Computed values

r²SCAN+rVV10 run on ZnAl2Te2Se2 [C2, No. 5] finished: shear modulus G = 24.5 GPa, Young's modulus E = 61.5 GPa, negative ratio of transverse to axial strain = 0.25, ρ = 4.65 g/cm3, bulk modulus B = 41.5 GPa, universal anisotropy index (5G_V/GR + KV/KR − 6) = 0.92
r²SCAN+rVV10 run on Cs2Ag2PbBr6 (cesium silver lead bromide) [C2/m, No. 12] finished: mean net atomic charge of Cs from Bader analysis = 0.86 e, mean net atomic charge of Ag from Bader analysis = 0.46 e, mean net atomic charge of Pb from Bader analysis = 1.19 e, mean net atomic charge of Br from Bader analysis = -0.64 e
r²SCAN+rVV10 run on Sn4S5 (tin sulfide) [I4/m, No. 87] finished: interband contribution to ε2 at 3 eV = 18, interband contribution to ε2 at 5 eV = 8.5
r²SCAN+U run on AgMnO3 (silver manganese oxide) [Cmmm, No. 65] (remark: elastically unstable) finished: C11 = 278 GPa, C12 = 142 GPa, C13 = 85.6 GPa, C22 = 282 GPa, C23 = 95.2 GPa, C33 = 293 GPa
r²SCAN run on CaBiMgO4 (calcium bismuth magnesium oxide) [Imma, No. 74] finished: DOS at the Fermi level (SOC included) = 0.23 per eV per atom
r²SCAN run on intermetallic Ca2La2Zn3 [R-3m, No. 166] finished: volume-normalized absorption cross section of a small nanosphere in water (400–700 nm) = 27 μm²/μm³, volume-normalized absorption cross section of a small nanosphere in water (700–1350 nm) = 6.7 μm²/μm³
r²SCAN shifted to the HSE06 gap run on AgGaO(SO4) [C2/c, No. 15] finished: direct absorption onset at α = 1 μm⁻¹ = 4.91 eV, theoretical offset of the absorption onset above the band gap = 0.98 eV, direct absorption onset at α = 10 μm⁻¹ = 6.74 eV, optical absorption coefficient for vertical transitions at a wavelength of 589 nm = 0.00 per μm, limiting efficiency of a 0.5-micrometre-thick solar cell based on the direct absorption spectrum = 0.0 %
r²SCAN run on Sr2MgPt3As4 (strontium magnesium platinum arsenide) [P-4m2, No. 115] finished: platinum 5d occupation number per atom = 9.0, EF-referenced center of mass of the occupied Pt 5d partial DOS = -3.65 eV, arsenic 4s occupation number per atom = 1.8, EF-referenced center of mass of the occupied As 4s partial DOS = -11.50 eV, arsenic 4p occupation number per atom = 4.0, EF-referenced center of mass of the occupied As 4p partial DOS = -3.87 eV
r²SCAN run on intermetallic V3Mn8Al [P3m1, No. 156] finished: mean atomic volume = 13 Å³/atom
r²SCAN+U shifted to the HSE06 gap run on yavapaiite-type BaMo(PO4)2 finished: refractive index at 589 nm in a direction 19° from the b axis = 1.80, n at 589 nm along the indicatrix axis 23° from the crystallographic c axis = 1.82, n (λ = 589 nm, E at 21° to a) = 1.94
r²SCAN+rVV10 run on CrSn4Se8 [R-3m] finished: DOS at EF = 0.29 per eV per atom
r²SCAN+U run on NaInPu2Cl8 (sodium indium plutonium chloride) [P2/m, No. 10] finished: Pu–Cl nearest-neighbor distance = 2.67 Å, Na–Cl nearest-neighbor distance = 2.78 Å, In–Cl nearest-neighbor distance = 3.06 Å
r²SCAN run on Ca2Ni4Ge3As [P4mm] finished: shear modulus G = 45.2 GPa, Young's modulus E = 117 GPa, negative ratio of transverse to axial strain = 0.30, ρ = 6.18 g/cm3, bulk modulus B = 97.5 GPa, universal anisotropy index (5G_V/GR + KV/KR − 6) = 0.42
r²SCAN run on Cs2NdHoO4 (cesium neodymium holmium oxide) [P-3m1, No. 164] (remark: 4f levels left out) finished: theoretical minimum direct energy gap = 3.44 eV
r²SCAN run on Y2Ni2Zn3 [C2/m] finished: volume-normalized absorption cross section of a small nanosphere in water (400–700 nm) = 17 μm²/μm³, volume-normalized absorption cross section of a small nanosphere in water (700–1350 nm) = 5.3 μm²/μm³
r²SCAN+rVV10 run on NaIn4I5 (sodium indium iodide) [I4/m, No. 87] finished: electron effective mass = 0.38 m₀